Computed values

Within r²SCAN, an In atom (bonded to 6 O; to 5 O without the defect; 3.28 Å from the defect) at interstitial H (charge +1; as a hydroxyl; nearest metals Ga at 2.3 Å, In at 2.8 Å, In at 2.9 Å, In at 3.2 Å and In at 3.3 Å) in reduced-density amorphous InGaZnO4 (ρ = 5.53 g cm⁻³) (remark: such values missed their lab check, which had only other elements; a learned potential made the glass) is found to have a C_Q(¹¹⁵In) of 335 MHz and an asymmetry parameter η of the electric field gradient tensor of 0.56.